Simulation summary

Ca6Pd2N (P21/c) was studied in r2SCAN, where its net magnetic moment μ equals 0.03 Bohr magnetons per atom.
Within r2SCAN, Al4 Pu1 (Imma, no. 74) is found to have a net magnetic moment μ of 0.00 Bohr magnetons per atom.
Within r2SCAN+U, K5 O12 Pu3 (P-62m, no. 189) is found to have a net magnetic moment μ of 0.25 Bohr magnetons per atom.
Cs2CuCl3F (Immm) was studied in r2SCAN+rVV10, where its net magnetic moment μ equals 0.00 Bohr magnetons per atom.
Within r2SCAN+U, Co2 O4 Tl1 (P2/m, no. 10) is found to have a net magnetic moment μ of 0.00 Bohr magnetons per atom.
Within r2SCAN+rVV10, Cs1 Lu1 Mn1 Se3 (Cmcm, no. 63) is found to have a net magnetic moment μ of 0.00 Bohr magnetons per atom.
Cl6 Cu1 Ni1 Tl2 (I4/mmm, no. 139) was studied in r2SCAN+U, where its net magnetic moment μ equals 0.00 Bohr magnetons per atom.
Within r2SCAN+rVV10, La4Bi2Sb (I-42d) is found to have a net magnetic moment μ of 0.31 Bohr magnetons per atom.
KTc2O2F9 (P2/c) was studied in r2SCAN+rVV10, where its net magnetic moment μ equals 0.14 Bohr magnetons per atom.
Co1 Se4 Y5 (I4/m, no. 87) was studied in r2SCAN, where its net magnetic moment μ equals 0.00 Bohr magnetons per atom.
Ir1 Li7 O6 (R3, no. 146) was studied in r2SCAN, where its net magnetic moment μ equals 0.00 Bohr magnetons per atom.
Cr1 Fe1 Ge1 Mn1 (F-43m, no. 216) was studied in r2SCAN, where its net magnetic moment μ equals 0.26 Bohr magnetons per atom.